According to DFT-r2SCAN, half-Heusler ErNiSb in F-43m has a static dielectric constant of 19.6. At the r²SCAN+U and PBEsol+U level, NiScF6 in R-3 shows a static dielectric constant of 8.8. According to DFT-r2SCAN, KNbS2 in P63/mmc has a static dielectric constant of 11.6. At the r²SCAN and HSE06 level, CuAs2O4 in P42/mbc shows a static dielectric constant of 7.2. According to r²SCAN and r²SCAN+rVV10, Zn2Sn2As3P in C2 has a static dielectric constant of 14.8. According to r²SCAN+U and HSE06, manganese(IV) selenite in P21/c has a static dielectric constant of 9.7. According to DFT-r2SCAN, La(BF4)3 in P63/m has a static dielectric constant of 4.8. According to r²SCAN and r²SCAN+rVV10, barium hypophosphite in Ccce has a static dielectric constant of 5.2.